First-principles data

Formula & Space group & Case & Theory & Remark & Substitution energy [eV] \\
\hline
Hf2 In1 N1 Ti1 & P4/mmm & Mo substitutional on Ti, sublattice concentration 1/6 & rev-vdW-DF2 & doubtful: it includes the strain energy of another functional's geometry & 1.17 \\
titanium aluminide & Pmma & Zr substitutional on Ti (next to 6 Al and 6 Ti), sublattice concentration 1/16 & PBEsol & - & 0.22 \\
In2Ga4Te3S3 & - & I substituting for Te (next to 3 Ga) in a sheet, 1 in 9 & HSE06 & doubtful: it includes the strain energy of another functional's geometry & 1.23 \\
B1 La1 Pt2 & P3₂12 & Sr substitutional on La, sublattice concentration 1/9 & r2SCAN & - & 0.66 \\
Cd1 Hg2 Se2 Te1 & Cm & Br substitutional on Te, sublattice concentration 1/6 & r²SCAN+D3(BJ) & doubtful & -0.32 \\
N1 Nb1 O3 Zr1 & P2₁ & Hf substitutional on Zr, sublattice concentration 1/4 & TM & doubtful: it includes the strain energy of another functional's geometry & -0.31 \\
Al4 Ir1 Pd3 & R3 & Ga substitutional on Al (next to 6 Al, 2 Ir and 5 Pd), sublattice concentration 1/16 & LDA & doubtful: it includes the strain energy of another functional's geometry & 0.64 \\
As1 Bi2 Sb1 Sc4 & P2/m & Sn substitutional on Bi (site 1 of 2), sublattice concentration 1/8 & SOGGA & doubtful: it includes the strain energy of another functional's geometry & 0.60 \\
LiSr3NbO6 & R-3c & Pt substituting for Li, 1 in 4 & SevenNet-0 (machine-learned potential) & - & 4.04 \\
C1 Ru3 Zr1 & Pm3̄m & Y substitutional on Zr, sublattice concentration 1/8 & OFR2 & doubtful: it includes the strain energy of another functional's geometry & 0.35 \\
beta1-trinickel silicide & - & Pd substitutional on Ni, sublattice concentration 1/24 & PET-OMat-S (machine-learned potential) & - & 0.39 \\
As2 Ga4 N1 P1 & Pmm2 & Sb substitutional on N, sublattice concentration 1/4 & HSE06 & - & -0.50 \\
HfSnS3Se & P-1 & Cl substituting for S (site 1 of 3), 1 in 12 & rVV10 & - & -0.43 \\
In11 Ti5 & P4mm & Zn substitutional on In (site 6 of 7), sublattice concentration 1/22 & LDA & doubtful: it includes the strain energy of another functional's geometry & 0.03 \\
Ga1 In1 Sb2 & C222 & Cd substitutional on In, sublattice concentration 1/8 & PBEsol & - & 0.08 \\
O6 Sc1 Y3 & R3̄ & S substitutional on O (site 2 of 2), sublattice concentration 1/24 & r2SCAN & - & 3.24 \\
Pb4Se3Te & P4/mmm & P substituting for Te, 1 in 4 & HSE06 & doubtful: it includes the strain energy of another functional's geometry & 1.56 \\
Al1 Ca1 Ga1 Zn2 & I4̄m2 & Mg substitutional on Zn, sublattice concentration 1/10 & MACE-MPA-0 (machine-learned potential) & - & 0.70 \\
Ir5ZnAl4 & P4/mmm & Si substituting for Al (8-fold site), 1 in 16 & PBEsol & - & 1.04 \\
Al3 Mg2 Rh1 & R3̄m & Ru substitutional on Rh, sublattice concentration 1/4 & HSE06 & - & 0.70 \\
RhAsS & Pca21 & Ni substituting for Rh, 1 in 8 & PBEsol & - & 1.31 \\
CaZnIn5 & P4/mmm & Sn substituting for Zn, 1 in 4 & r2SCAN & - & 0.52 \\
S3 Se2 Te3 Zn8 & Pm & P substitutional on Se (site 2 of 2), sublattice concentration 1/4 & SevenNet-0 (machine-learned potential) & - & 1.17 \\
Ca3 Na1 O6 Ru1 & R3̄c & Ir substitutional on Ru, sublattice concentration 1/4 & vdW-DF2 & not the ground state; doubtful: it includes the strain energy of another functional's geometry & 1.56 \\
Cu1 Ir2 Zn5 & I4/mmm & Pd substitutional on Ir, sublattice concentration 1/8 & vdW-DF-C09 & doubtful: it includes the strain energy of another functional's geometry & -0.45 \\
Al5 Ga3 P5 Sb3 & Pmm2 & B substitutional on Al (site 2 of 5), sublattice concentration 1/10 & r2SCAN & - & 1.89 \\
Mg1 Sn9 Y2 & P4/mmm & Hf substitutional on Y, sublattice concentration 1/4 & r2SCAN & - & 2.05 \\
Ge2 La1 Li1 & Pnma & Al substitutional on Ge (4-fold site), sublattice concentration 1/16 & MACE-MPA-0 (machine-learned potential) & - & 0.71 \\
Fe1 Rh1 Ta1 Zn1 & F4̄3m & Nb substitutional on Ta, sublattice concentration 1/8 & PET-MAD-S 1.6 (machine-learned potential) & - & 0.23 \\
As3 Ga4 P1 & Cm & Te substitutional on As (site 6 of 6), sublattice concentration 1/12 & PET-MAD-S 1.6+D3(BJ) (machine-learned potential) & - & 0.43 \\
hexagonal gallium(II) telluride & - & Ge substitutional on Te, sublattice concentration 1/16 & vdW-DF3-opt1 & doubtful: it includes the strain energy of another functional's geometry & 1.60 \\
silicon dioxide & P2₁/c & Ga substitutional on Si (site 3 of 4), sublattice concentration 1/16 & LDA & doubtful: it includes the strain energy of another functional's geometry & 5.93 \\